Computed values

We ran r2SCAN+rVV10 on C₁₂H₁₃N₇O₃ [No. 2] and found that its energy separation between the two highest valence bands is 0.02 eV.
We ran r2SCAN+rVV10 on SnI₄ [No. 215] and found that its energy separation between the two highest valence bands is 0.00 eV.
When C₅H₁₂AlN [No. 14] is calculated with r2SCAN+rVV10, the energy separation between the two highest valence bands is 0.26 eV.
When CsW₃Br₃Cl₄ [No. 163] is calculated with r2SCAN+U+rVV10, the energy separation between the two highest valence bands is 0.00 eV.
We ran DFT-r2SCAN on pyrite-type PtP₂ and found that its energy separation between the two highest valence bands is 0.51 eV.
We ran r2SCAN+rVV10 on Tl₃PmHo₂Se₆ [No. 12] and found that its energy separation between the two highest valence bands is 1.01 eV.
When hexagonal LiAl₂(OH)₆Br is calculated with r2SCAN+rVV10, the energy separation between the two highest valence bands is 0.00 eV.
We ran DFT-r2SCAN on orthorhombic InVO₄ and found that its energy separation between the two highest valence bands is 0.06 eV.
When K5AsS4Cl2 [Amm2] is calculated with r2SCAN+rVV10, the energy separation between the two highest valence bands is 0.17 eV.
We ran DFT-r2SCAN on LiPN2 [P43212] and found that its energy separation between the two highest valence bands is 0.99 eV.
We ran DFT-r2SCAN on Hg(AsF₆)Cl [No. 5] and found that its energy separation between the two highest valence bands is 0.35 eV.
When K₃RuH₇ [No. 42] is calculated with DFT-r2SCAN, the energy separation between the two highest valence bands is 0.00 eV.
We ran DFT-r2SCAN on TlGaSiF6 [P3m1] and found that its energy separation between the two highest valence bands is 0.79 eV.
We ran r2SCAN+rVV10 on C₁₁H₁₃N₅ [No. 15] and found that its energy separation between the two highest valence bands is 0.00 eV.
When Ag₅AuF₈ [No. 82] is calculated with DFT-r2SCAN, the energy separation between the two highest valence bands is 0.30 eV.
When RbPrSiTe₄ [No. 11] is calculated with r2SCAN+rVV10, the energy separation between the two highest valence bands is 0.30 eV.